- amorphous In-Zn-O with In:Zn = 2:1, O atom (bonded to 3 In and 1 Zn; 3.76 Å from the defect) at interstitial H (charge +1; as a hydroxyl; nearest metals Zn at 2.5 Å, In at 2.6 Å, In at 2.6 Å, Zn at 2.7 Å and In at 2.8 Å): LAK on r2SCAN geometries (remark: such values missed their lab check; a learned potential made the glass) quadrupole coupling C_Q of ¹⁷O -1.72 MHz
- amorphous In-Ga-Zn oxide (In:Ga:Zn = 1:4:1), O atom (of a hydroxyl; neighbours Zn at 1.91 Å (which has 4 O), In at 2.18 Å (6 O); H at 0.973 Å; 0.97 Å from the defect) at interstitial H (charge +1; as a hydroxyl; nearest metals Zn at 2.4 Å, Ga at 2.6 Å, In at 2.7 Å, Ga at 2.9 Å and Ga at 3.3 Å), 1 eV broadening, energy scale calibrated to ZnO's measured peak: LAK with a full core hole on r2SCAN geometries (remark: such values missed their lab check; a learned potential made the glass) onset of the O K-edge absorption (where the cross-section reaches 0.25 Mb) 533.58 eV, centroid of the O K-edge absorption (over 528 to 548 eV) 539.10 eV, peak energy of the O K-edge absorption (1st of 2 peaks) 535.7 eV, peak energy of the O K-edge absorption (2nd of 2 peaks) 539.1 eV
- initially bare GaAs(110), after adsorbing 0.7 O per nm², reaction H2O(g) → O(surface) + H2(g), 1.35 nm² cell: RPA@PBEsol//r2SCAN+rVV10 (remark: r2SCAN+rVV10 missed its lab check on metals; a rebuilt layer, which a real surface needn't reach) mean reaction energy (from zero up to this coverage) 0.78 eV
- Si3H8* on Si-terminated IrSi(011) (b < a < c) at a preadsorbed Si coverage of 7.6 nm⁻², slab cell with a surface area of 1.57 nm²: RPBE//rev-vdW-DF2 (remark: the same calculation in rev-vdW-DF2 missed its lab check on clean surfaces; an adsorbed state may be short-lived; it may split as it lands; it binds differently on the clean surface) change in adsorption energy from the clean surface (positive if weaker) -0.06 eV
- rutile (TiO2), nickel-on-titanium substitution, spin magnetic moments of 0 and 1 μB in charge states 0 and -1, respectively: DD-r2SCAN (remark: the same atoms are lower as another defect; the spin is unsure; a lower electronic state was found; depends on the cell's size; the host also self-traps holes; such barriers missed their lab check, and real ones can be far lower) classical capture barrier from the configuration-coordinate curves (hole capture at charge -1) 0.06 eV, Marcus capture barrier (hole capture at charge -1) 0.06 eV
- VSi2 (P6_222, hexagonal), V_Si–P complex: PBEsol on rescaled r2SCAN geometries (remark: not checked against measurements) log10 of the vacancies per host atom needed to trap half of the P (100 °C) -89.3, log10 of the vacancies per host atom needed to trap half of the P (400 °C) -49.9, log10 of the vacancies per host atom needed to trap half of the P (800 °C) -31.6
- β-Si3N4(0001) with a mixed termination of 6.0 NH2 nm⁻² and 6.0 NH nm⁻², etch step (*N)2(*NH)SiH + HF(g) + H2O(g) → (*N)2SiHF···*NH2 + H2O(g) (HF adding across the Si-N back bond (to *NH), with H2O as the proton's relay), A_cell = 1.50 nm²: HSE06-D3(BJ)//r2SCAN+rVV10 (remark: r2SCAN+rVV10 missed its lab check on barriers) activation barrier (from the adsorbed state) 1.13 eV, overall barrier (largest rise from any state to a later one, desorption included) 1.33 eV
- V_Si-3H complex near the Si2N2O/Si(001) interface, z = 3.5 Å into Si, with z = 0 at interface 1: DFT (r2SCAN) (remark: one site in one model; a nearby site is lower; a lower state of another sort isn't counted; a broken-symmetry spin state; an unsure charge correction; not checked against measurements) binding energy (positive if bound) relative to 3 free H atoms (charge +2 before and after) 11.30 eV, binding energy (positive if bound) relative to 3 free H atoms (charge -1 before and after) 9.63 eV